Simulation summary

Task: estimate the r²SCAN result for Li2ScAlS4 (Imma).
Answer: effective mass of electrons along the crystallographic b axis 0.66 m_e, electron effective mass along [001] 0.85 m_e and me* along a 0.99 m_e